PBEsol on HSE06 geometries predicts that the model's only O atom bonded to two Hf, one In and one Zn in the amorphous HfO2 in a stack of amorphous In$_3$GaZn$_2$O$_8$ capped with amorphous HfO$_2$ (remark: atoms' shifts narrowly missed their lab check; one small model of the interface; includes this model's interface dipole) has an initial-state ΔE$_B$(O 1s) relative to the mean E$_B$ inside amorphous In$_3$GaZn$_2$O$_8$ of 0.23 eV.

LC-ωPBE gives a dangling bond on an As atom bonded to two Ga and one Al, close to the interface of As-terminated GaAs(001) with Al$_2$O$_3$ (1.0 Å into the GaAs from interface 2, the lower As-terminated (001) face of GaAs against Al2O3, total charge 0, reaction: As• + H2O → As-OH + H) (remark: one path at one site in one model; the released atom ends up bonded, not free; an end point may not be fully relaxed; more than one step, with one saddle converged; the path dips below its start; the reactants have a lower arrangement; not checked against measurements) an activation barrier in the forward direction of 1.07 eV.

binary-encounter-Bethe (BEB) theory on Hartree-Fock orbitals with an ωB97M-V threshold predicts that gaseous Nb(OEt) (name: ethoxoniobium) (remark: not checked against measurements; Hartree-Fock's electronic state may differ from DFT's) has a maximum of the total ionization cross section σ$_{ion}$(E) for electron collisions of 12.9 Å² and an electron energy E$_{max}$ at peak ionization cross section of 70 eV.

r²SCAN gives an In atom (neighbours O at 2.11, 2.11, 2.12, 2.17 and 2.32 Å; nearest metal Zn at 2.89 Å; 2.74 Å from the defect) at interstitial H (charge 0; as H on metal; nearest metals Zn at 1.6 Å, Zn at 1.8 Å, In at 2.7 Å, Zn at 2.9 Å and Zn at 2.9 Å) in a-InZnO (In:Zn = 1:5) (remark: a learned potential made the glass; the structure isn't a minimum in HSE06; this form is never the stable one in HSE06) a s-channel spin population in the atom's projector augmented-wave sphere of -0.002 electrons, a n$_p$↑ − n$_p$↓ within the atomic PAW sphere of -0.002 electrons and an on-site d spin population (PAW sphere) of 0.000 electrons.

ωB97M-V//ωB97X-D3(BJ) gives the gas-phase dissociation InMe(NMe2)⁻ → In(NMe2)⁻ + CH3 (remark: not checked against measurements) an energy of dissociation at 0 K of 2.32 eV.

PBE0-D3(BJ)//ωB97X-D3(BJ) gives the gas-phase dissociative electron attachment e⁻ + SnMe3(GeH3) → SnMe2(GeH3) + CH3⁻ (remark: not checked against measurements) a reaction threshold energy from thermochemistry at 0 K of 2.89 eV.

LAK on r2SCAN geometries gives monoclinic Ga$_2$O$_3$ (β phase, C2/m) with a substitutional Sb density of 9.5×10²⁰/cm³ (2.5% of the Ga lattice sites) (neutral dopants periodically arranged on C$_s$ sites with 6-fold oxygen coordination, undoped lattice constants from r2SCAN, SOC omitted) (remark: not checked against measurements) a doped-to-undoped conduction band velocity ratio at the filling level for one electron per dopant, corrected for supercell band folding of 0.93, a spectral weight of the unfolded conduction band at the level corresponding to one electron per dopant of 84 %, a Sb-derived fraction of the conduction band (CB) at the nominal Fermi level for one electron per impurity of 2.9 % and a percentage contribution of the replaced atom to the undoped conduction band, at the level it would fill to if each dopant gave one electron of 1.3 %.

ωB97X-D3(BJ) predicts that gaseous VCl3(SMe)⁺ (singlet, cation of: trichloro(methanethiolato)vanadium) has a shortest centre–ligand V–Cl bond distance of 2.047 angstrom, a max. central atom-ligand distance d(V-Cl) of 2.069 angstrom, a V–S distance of 2.097 angstrom, a min ∠Cl-V-Cl of 109 degrees, a largest ∠Cl–V–Cl of 114 degrees and a narrowest Cl–V–S angle of 105 degrees.